{"formula": "La3Au3AsP2H3", "sg": "R3", "xc": "WC", "effective mass of electrons [m₀]": 0.16}
{"formula": "alpha-NiMoO4", "case": "+1.6% (001) biaxial strain", "xc": "r2SCAN+rVV10", "remark": "doubtful", "effective mass of electrons [m₀]": 1.86}
{"formula": "ZrS2", "case": "ultrathin sheet", "xc": "DFT-r2SCAN", "effective mass of electrons [m₀]": 0.53}
{"formula": "CdSe", "sg": "R-3m", "xc": "MVS", "effective mass of electrons [m₀]": 0.21, "lab value": "CdSe (phase not stated): electron mass 0.13 m_e (300 K, zincblende and wurtzite not distinguished)"}
{"formula": "2H-WS2", "sg": "P63/mmc", "case": "+2.4% shear strain between [11-20] and [1-100]", "xc": "rev-vdW-DF2", "remark": "doubtful", "effective mass of electrons [m₀]": 0.53}
{"formula": "BiIn2FeO6", "sg": "R3", "xc": "DFT-PBEsol", "remark": "not the ground state; doubtful", "effective mass of electrons [m₀]": 2.15}
{"formula": "Ba2SnO4", "sg": "Fddd", "xc": "DFT-HSE06", "effective mass of electrons [m₀]": 0.42}
{"formula": "BaSiP2O8", "sg": "C2/m", "xc": "mBJ", "remark": "doubtful", "effective mass of electrons [m₀]": 0.62}
{"formula": "Al5Ga3Sb4As4", "sg": "Cm", "xc": "TASK", "effective mass of electrons [m₀]": 0.22}
{"formula": "GeSeO", "sg": "P31", "xc": "DFT-PBEsol", "effective mass of electrons [m₀]": 0.32}
{"formula": "KBi2NbO6", "sg": "R3", "xc": "WC", "remark": "doubtful", "effective mass of electrons [m₀]": 1.39}
{"formula": "Pb4ZnSeTe4", "sg": "I4/mmm", "xc": "DFT-PBEsol", "remark": "doubtful: the gap is so narrow that the bands may be inverted", "effective mass of electrons [m₀]": 0.21}